Relaxed structures from a DFT study of TiCl4 adsorbed on Al-terminated Al3Ti(110) precovered with 17.1 Al per nm²

They can include metastable forms and reference structures, such as a clean host or a free molecule. Learned potentials proposed many of the starting structures, and made any amorphous part.

A slab (Al90Cl4Ti19, net moment 0.4 μB), relaxed in rev-vdW-DF2 with the first 48 atoms held:
113
Lattice="10.842 0 0 -2.7105 12.9145 0 0 0 30" pbc="T T F"
Al 1.355 2.152 6
Al 4.066 2.152 6
Al 6.776 2.152 6
Al 9.487 2.152 6
Al -1.355 6.457 6
Al 1.355 6.457 6
Al 4.066 6.457 6
Al 6.776 6.457 6
Al -1.355 10.762 6
Al 1.355 10.762 6
Al 4.066 10.762 6
Al 6.776 10.762 6
Al 0 0 7.355
Ti 2.711 0 7.355
Al 5.421 0 7.355
Ti 8.132 0 7.355
Ti 0 4.305 7.355
Al 2.71 4.305 7.355
Ti 5.421 4.305 7.355
Al 8.132 4.305 7.355
Al 0 8.61 7.355
Ti 2.711 8.61 7.355
Al 5.421 8.61 7.355
Ti 8.131 8.61 7.355
Al 1.355 2.152 8.71
Al 4.066 2.152 8.71
Al 6.776 2.152 8.71
Al 9.487 2.152 8.71
Al -1.355 6.457 8.71
Al 1.355 6.457 8.71
Al 4.066 6.457 8.71
Al 6.776 6.457 8.71
Al -1.355 10.762 8.71
Al 1.355 10.762 8.71
Al 4.066 10.762 8.71
Al 6.776 10.762 8.71
Ti 0 0 10.066
Al 2.711 0 10.066
Ti 5.421 0 10.066
Al 8.132 0 10.066
Al 0 4.305 10.066
Ti 2.71 4.305 10.066
Al 5.421 4.305 10.066
Ti 8.132 4.305 10.066
Ti 0 8.61 10.066
Al 2.711 8.61 10.066
Ti 5.421 8.61 10.066
Al 8.131 8.61 10.066
Al 6.775 2.15 11.409
Al 1.357 2.153 11.407
Al 4.066 2.152 11.413
Al 9.486 2.152 11.409
Al -1.356 6.458 11.407
Al 1.356 6.458 11.409
Al 4.066 6.458 11.412
Al 6.775 6.458 11.411
Al -1.355 10.762 11.41
Al 1.356 10.762 11.409
Al 4.066 10.762 11.409
Al 6.777 10.761 11.407
Ti 0 4.306 12.706
Ti 5.417 4.304 12.729
Ti 2.712 8.613 12.716
Ti 8.132 8.612 12.711
Ti 0.003 12.912 12.719
Ti 5.422 12.911 12.711
Al 0.002 0.001 12.855
Al 2.707 4.307 12.859
Al 8.129 4.305 12.853
Al 0.002 8.61 12.86
Al 5.421 8.613 12.861
Al 2.713 12.907 12.861
Al 6.775 2.142 14.127
Al 9.488 2.15 14.124
Al 1.357 2.158 14.123
Al 4.066 2.151 14.126
Al -1.354 6.461 14.126
Al 1.357 6.452 14.126
Al 4.066 6.457 14.132
Al 6.774 6.462 14.132
Al -1.353 10.763 14.134
Al 1.358 10.765 14.139
Al 4.067 10.762 14.133
Al 6.776 10.757 14.131
Al 2.714 -0.001 15.538
Al 0.013 4.304 15.507
Al 2.713 8.615 15.53
Al 8.129 8.611 15.515
Al 5.416 12.905 15.518
Al 5.426 4.303 15.558
Al 8.147 4.305 15.7
Al 0 8.613 15.735
Al 8.128 12.904 15.721
Al 5.422 0.017 15.769
Al 2.719 4.299 15.754
Al 5.419 8.595 15.763
Al 1.346 2.149 16.941
Al 9.492 2.143 16.948
Al 1.354 6.457 16.949
Al 4.067 2.151 17.007
Al 6.793 2.169 16.967
Al 4.069 6.447 17.002
Al 6.788 6.449 16.969
Al -1.349 6.455 16.963
Al -1.358 10.76 16.97
Al 1.355 10.764 16.979
Al 4.065 10.764 16.973
Al 6.775 10.756 16.975
Cl 6.949 4.108 19.61
Cl 3.927 2.307 19.818
Cl 3.894 5.922 19.984
Ti 4.99 4.1 20.672
Cl 5.203 3.987 22.856

A slab (Al90Cl4Ti19, net moment 0.4 μB), relaxed in rev-vdW-DF2 with the first 48 atoms held:
113
Lattice="10.842 0 0 -2.7105 12.9145 0 0 0 30" pbc="T T F"
Al 1.355 2.152 6
Al 4.066 2.152 6
Al 6.776 2.152 6
Al 9.487 2.152 6
Al -1.355 6.457 6
Al 1.355 6.457 6
Al 4.066 6.457 6
Al 6.776 6.457 6
Al -1.355 10.762 6
Al 1.355 10.762 6
Al 4.066 10.762 6
Al 6.776 10.762 6
Al 0 0 7.355
Ti 2.711 0 7.355
Al 5.421 0 7.355
Ti 8.132 0 7.355
Ti 0 4.305 7.355
Al 2.71 4.305 7.355
Ti 5.421 4.305 7.355
Al 8.132 4.305 7.355
Al 0 8.61 7.355
Ti 2.711 8.61 7.355
Al 5.421 8.61 7.355
Ti 8.131 8.61 7.355
Al 1.355 2.152 8.71
Al 4.066 2.152 8.71
Al 6.776 2.152 8.71
Al 9.487 2.152 8.71
Al -1.355 6.457 8.71
Al 1.355 6.457 8.71
Al 4.066 6.457 8.71
Al 6.776 6.457 8.71
Al -1.355 10.762 8.71
Al 1.355 10.762 8.71
Al 4.066 10.762 8.71
Al 6.776 10.762 8.71
Ti 0 0 10.066
Al 2.711 0 10.066
Ti 5.421 0 10.066
Al 8.132 0 10.066
Al 0 4.305 10.066
Ti 2.71 4.305 10.066
Al 5.421 4.305 10.066
Ti 8.132 4.305 10.066
Ti 0 8.61 10.066
Al 2.711 8.61 10.066
Ti 5.421 8.61 10.066
Al 8.131 8.61 10.066
Al 1.356 2.152 11.413
Al 4.066 2.152 11.41
Al 6.776 2.152 11.408
Al 9.488 2.152 11.411
Al -1.354 6.458 11.41
Al 1.356 6.458 11.414
Al 4.066 6.458 11.408
Al 6.776 6.458 11.41
Al -1.356 10.762 11.409
Al 1.354 10.762 11.408
Al 4.065 10.762 11.409
Al 6.776 10.762 11.407
Ti 0.003 4.305 12.727
Ti 5.422 4.305 12.711
Ti 2.709 8.613 12.713
Ti 8.131 8.612 12.71
Ti -0.001 12.911 12.715
Ti 5.42 12.913 12.707
Al 2.715 4.307 12.857
Al 8.133 4.306 12.856
Al -0.002 8.616 12.864
Al 5.42 8.613 12.858
Al 2.71 12.912 12.858
Al 8.13 12.91 12.862
Al 9.487 2.147 14.131
Al 1.354 2.15 14.13
Al 4.064 2.155 14.126
Al 6.775 2.15 14.129
Al -1.356 6.465 14.134
Al 1.353 6.46 14.132
Al 4.064 6.457 14.127
Al 6.774 6.462 14.13
Al -1.357 10.764 14.134
Al 1.353 10.761 14.137
Al 4.064 10.762 14.131
Al 6.776 10.767 14.129
Al 8.133 0.005 15.509
Al 5.403 4.307 15.515
Al 2.709 8.616 15.525
Al 8.132 8.614 15.512
Al -0.001 12.91 15.531
Al -0.014 4.307 15.557
Al 5.42 0.007 15.74
Al 2.692 4.304 15.734
Al 8.113 4.311 15.72
Al 5.42 8.611 15.739
Al 0.002 0.02 15.762
Al 0.001 8.599 15.765
Al 1.35 2.156 17.01
Al 4.068 2.17 16.965
Al 6.77 2.155 16.968
Al 9.469 2.157 16.952
Al 4.065 6.45 16.969
Al 1.35 6.458 17
Al 6.769 6.463 16.966
Al 9.472 6.461 16.965
Al -1.356 10.764 16.972
Al 1.356 10.765 16.979
Al 4.067 10.77 16.968
Al 6.777 10.77 16.97
Cl 4.19 4.226 19.548
Cl 1.175 2.442 19.891
Cl 1.181 6.061 19.994
Ti 2.272 4.234 20.685
Cl 2.574 4.161 22.86

A slab (Al90Cl4Ti19, net moment 0.3 μB), relaxed in rev-vdW-DF2 with the first 48 atoms held:
113
Lattice="10.842 0 0 -2.7105 12.9145 0 0 0 30" pbc="T T F"
Al 1.355 2.152 6
Al 4.066 2.152 6
Al 6.776 2.152 6
Al 9.487 2.152 6
Al -1.355 6.457 6
Al 1.355 6.457 6
Al 4.066 6.457 6
Al 6.776 6.457 6
Al -1.355 10.762 6
Al 1.355 10.762 6
Al 4.066 10.762 6
Al 6.776 10.762 6
Al 0 0 7.355
Ti 2.711 0 7.355
Al 5.421 0 7.355
Ti 8.132 0 7.355
Ti 0 4.305 7.355
Al 2.71 4.305 7.355
Ti 5.421 4.305 7.355
Al 8.132 4.305 7.355
Al 0 8.61 7.355
Ti 2.711 8.61 7.355
Al 5.421 8.61 7.355
Ti 8.131 8.61 7.355
Al 1.355 2.152 8.71
Al 4.066 2.152 8.71
Al 6.776 2.152 8.71
Al 9.487 2.152 8.71
Al -1.355 6.457 8.71
Al 1.355 6.457 8.71
Al 4.066 6.457 8.71
Al 6.776 6.457 8.71
Al -1.355 10.762 8.71
Al 1.355 10.762 8.71
Al 4.066 10.762 8.71
Al 6.776 10.762 8.71
Ti 0 0 10.066
Al 2.711 0 10.066
Ti 5.421 0 10.066
Al 8.132 0 10.066
Al 0 4.305 10.066
Ti 2.71 4.305 10.066
Al 5.421 4.305 10.066
Ti 8.132 4.305 10.066
Ti 0 8.61 10.066
Al 2.711 8.61 10.066
Ti 5.421 8.61 10.066
Al 8.131 8.61 10.066
Al 1.355 2.151 11.41
Al 4.066 2.151 11.411
Al 6.776 2.152 11.409
Al 9.487 2.152 11.41
Al -1.355 6.457 11.41
Al 1.355 6.457 11.411
Al 4.065 6.457 11.41
Al 6.776 6.458 11.411
Al -1.355 10.761 11.41
Al 1.354 10.761 11.408
Al 4.066 10.761 11.409
Al 6.776 10.761 11.408
Ti 0 4.304 12.714
Ti 5.421 4.304 12.715
Ti 2.71 8.609 12.71
Ti 8.131 8.609 12.714
Ti -0.001 12.912 12.713
Ti 5.421 12.908 12.71
Al 2.71 4.302 12.861
Al 8.131 4.303 12.856
Al 0 8.607 12.861
Al 5.42 8.607 12.862
Al 2.71 12.907 12.858
Al 8.131 12.907 12.858
Al 1.355 2.144 14.134
Al 4.066 2.144 14.134
Al 6.776 2.143 14.127
Al 9.487 2.143 14.126
Al 1.354 6.454 14.132
Al 4.065 6.454 14.133
Al 6.775 6.452 14.131
Al 9.486 6.452 14.132
Al -1.355 10.754 14.132
Al 1.354 10.754 14.131
Al 4.066 10.754 14.132
Al 6.776 10.753 14.134
Al 0 4.289 15.521
Al 5.419 4.29 15.522
Al 2.709 8.595 15.513
Al 8.13 8.593 15.528
Al 0 12.903 15.52
Al 5.421 12.893 15.516
Al 2.709 4.282 15.742
Al 8.13 4.269 15.722
Al 2.709 12.895 15.737
Al 8.133 12.894 15.739
Al -0.006 8.578 15.752
Al 5.424 8.579 15.757
Al 1.354 2.129 16.98
Al 4.069 2.13 16.976
Al 6.774 2.122 16.964
Al 9.49 2.125 16.96
Al 1.356 6.437 16.968
Al 4.06 6.438 16.971
Al 6.775 6.403 16.989
Al 9.485 6.404 16.992
Al -1.355 10.74 16.97
Al 1.353 10.74 16.971
Al 4.066 10.739 16.971
Al 6.774 10.741 16.978
Cl 6.351 4.537 19.654
Cl 9.863 4.465 19.652
Cl 8.042 1.437 20.454
Ti 8.089 3.634 20.709
Cl 8.1 4.213 22.823

A slab (Al90Cl4Ti19, net moment 0.4 μB), relaxed in rev-vdW-DF2 with the first 48 atoms held:
113
Lattice="10.842 0 0 -2.7105 12.9145 0 0 0 30" pbc="T T F"
Al 1.355 2.152 6
Al 4.066 2.152 6
Al 6.776 2.152 6
Al 9.487 2.152 6
Al -1.355 6.457 6
Al 1.355 6.457 6
Al 4.066 6.457 6
Al 6.776 6.457 6
Al -1.355 10.762 6
Al 1.355 10.762 6
Al 4.066 10.762 6
Al 6.776 10.762 6
Al 0 0 7.355
Ti 2.711 0 7.355
Al 5.421 0 7.355
Ti 8.132 0 7.355
Ti 0 4.305 7.355
Al 2.71 4.305 7.355
Ti 5.421 4.305 7.355
Al 8.132 4.305 7.355
Al 0 8.61 7.355
Ti 2.711 8.61 7.355
Al 5.421 8.61 7.355
Ti 8.131 8.61 7.355
Al 1.355 2.152 8.71
Al 4.066 2.152 8.71
Al 6.776 2.152 8.71
Al 9.487 2.152 8.71
Al -1.355 6.457 8.71
Al 1.355 6.457 8.71
Al 4.066 6.457 8.71
Al 6.776 6.457 8.71
Al -1.355 10.762 8.71
Al 1.355 10.762 8.71
Al 4.066 10.762 8.71
Al 6.776 10.762 8.71
Ti 0 0 10.066
Al 2.711 0 10.066
Ti 5.421 0 10.066
Al 8.132 0 10.066
Al 0 4.305 10.066
Ti 2.71 4.305 10.066
Al 5.421 4.305 10.066
Ti 8.132 4.305 10.066
Ti 0 8.61 10.066
Al 2.711 8.61 10.066
Ti 5.421 8.61 10.066
Al 8.131 8.61 10.066
Al 1.356 2.152 11.409
Al 4.066 2.152 11.409
Al 6.776 2.152 11.407
Al 9.488 2.153 11.41
Al -1.354 6.458 11.407
Al 1.355 6.456 11.413
Al 4.064 6.455 11.409
Al 6.776 6.456 11.409
Al -1.354 10.763 11.409
Al 1.355 10.763 11.412
Al 4.065 10.763 11.411
Al 6.776 10.763 11.407
Ti 2.712 0.003 12.717
Ti 8.132 0.002 12.711
Ti 0.003 4.302 12.718
Ti 5.421 4.301 12.711
Ti 2.707 8.609 12.729
Ti 8.131 8.61 12.706
Al 0.002 0 12.859
Al 5.421 0.003 12.861
Al 2.713 4.297 12.861
Al 8.133 4.305 12.856
Al -0.004 8.61 12.859
Al 5.419 8.609 12.853
Al 6.776 2.147 14.131
Al 1.358 2.155 14.138
Al 4.067 2.152 14.134
Al 9.489 2.153 14.133
Al 4.064 6.447 14.128
Al -1.354 6.463 14.123
Al 1.356 6.455 14.127
Al 6.778 6.454 14.124
Al -1.353 10.756 14.126
Al 1.355 10.762 14.132
Al 4.064 10.768 14.131
Al 6.777 10.765 14.125
Al 2.713 0.004 15.532
Al 8.128 0.001 15.515
Al 0.003 4.304 15.536
Al 5.416 4.295 15.518
Al 8.145 8.609 15.507
Al 2.716 8.607 15.559
Al -0.001 0.004 15.732
Al 8.127 4.294 15.724
Al 5.437 8.608 15.7
Al 2.71 4.32 15.769
Al 0.008 8.606 15.752
Al 2.709 12.897 15.764
Al 9.478 6.454 16.942
Al -1.357 10.762 16.947
Al 6.774 2.144 16.975
Al 9.485 2.149 16.97
Al 1.354 2.153 16.979
Al 4.065 2.153 16.973
Al 6.782 6.447 16.951
Al 1.357 6.458 17.006
Al 4.081 6.47 16.968
Al 1.359 10.752 17.005
Al 4.08 10.751 16.967
Al 6.782 10.76 16.961
Cl 4.244 8.485 19.61
Cl 1.212 6.682 19.842
Cl 1.197 10.3 19.947
Ti 2.283 8.48 20.666
Cl 2.49 8.411 22.853

A slab (Al90Cl4Ti19, net moment 0.4 μB), relaxed in rev-vdW-DF2 with the first 48 atoms held:
113
Lattice="10.842 0 0 -2.7105 12.9145 0 0 0 30" pbc="T T F"
Al 1.355 2.152 6
Al 4.066 2.152 6
Al 6.776 2.152 6
Al 9.487 2.152 6
Al -1.355 6.457 6
Al 1.355 6.457 6
Al 4.066 6.457 6
Al 6.776 6.457 6
Al -1.355 10.762 6
Al 1.355 10.762 6
Al 4.066 10.762 6
Al 6.776 10.762 6
Al 0 0 7.355
Ti 2.711 0 7.355
Al 5.421 0 7.355
Ti 8.132 0 7.355
Ti 0 4.305 7.355
Al 2.71 4.305 7.355
Ti 5.421 4.305 7.355
Al 8.132 4.305 7.355
Al 0 8.61 7.355
Ti 2.711 8.61 7.355
Al 5.421 8.61 7.355
Ti 8.131 8.61 7.355
Al 1.355 2.152 8.71
Al 4.066 2.152 8.71
Al 6.776 2.152 8.71
Al 9.487 2.152 8.71
Al -1.355 6.457 8.71
Al 1.355 6.457 8.71
Al 4.066 6.457 8.71
Al 6.776 6.457 8.71
Al -1.355 10.762 8.71
Al 1.355 10.762 8.71
Al 4.066 10.762 8.71
Al 6.776 10.762 8.71
Ti 0 0 10.066
Al 2.711 0 10.066
Ti 5.421 0 10.066
Al 8.132 0 10.066
Al 0 4.305 10.066
Ti 2.71 4.305 10.066
Al 5.421 4.305 10.066
Ti 8.132 4.305 10.066
Ti 0 8.61 10.066
Al 2.711 8.61 10.066
Ti 5.421 8.61 10.066
Al 8.131 8.61 10.066
Al 1.355 2.151 11.407
Al 4.067 2.151 11.411
Al 6.776 2.151 11.412
Al 9.486 2.152 11.409
Al 1.356 6.458 11.409
Al 4.067 6.459 11.41
Al 6.776 6.458 11.413
Al 9.485 6.457 11.407
Al -1.356 10.762 11.41
Al 1.355 10.762 11.407
Al 4.065 10.762 11.409
Al 6.775 10.762 11.409
Ti 0 4.304 12.706
Ti 5.424 4.305 12.729
Ti 2.71 8.612 12.712
Ti 8.129 8.612 12.716
Ti -0.001 12.911 12.71
Ti 5.419 12.911 12.719
Al 2.713 4.304 12.853
Al 8.135 4.305 12.859
Al -0.001 8.608 12.858
Al 5.419 8.614 12.862
Al 2.709 12.908 12.86
Al 8.13 12.913 12.857
Al 1.354 2.148 14.124
Al 4.067 2.143 14.128
Al 6.776 2.15 14.129
Al 9.485 2.157 14.124
Al 1.354 6.46 14.126
Al 4.067 6.464 14.131
Al 6.776 6.457 14.13
Al 9.485 6.45 14.125
Al -1.357 10.758 14.133
Al 1.355 10.765 14.131
Al 4.064 10.762 14.135
Al 6.773 10.758 14.137
Al -0.012 4.301 15.508
Al 2.714 8.616 15.517
Al 8.13 8.605 15.531
Al 0.004 12.908 15.516
Al 5.418 12.906 15.536
Al 5.416 4.301 15.557
Al 2.695 4.304 15.701
Al 0.003 8.61 15.732
Al 8.133 12.901 15.725
Al 5.422 0.015 15.765
Al 8.124 4.293 15.752
Al 5.422 8.591 15.768
Al 9.494 2.142 16.941
Al -1.352 6.45 16.95
Al 1.349 2.143 16.955
Al 6.774 2.149 17.01
Al 4.051 2.164 16.964
Al 4.053 6.445 16.971
Al 6.774 6.442 16.999
Al 1.351 6.457 16.957
Al -1.353 10.757 16.97
Al 1.357 10.765 16.975
Al 4.066 10.756 16.974
Al 6.777 10.753 16.979
Cl 3.892 4.206 19.608
Cl 6.922 2.4 19.864
Cl 6.937 6.018 19.944
Ti 5.849 4.202 20.671
Cl 5.63 4.147 22.856
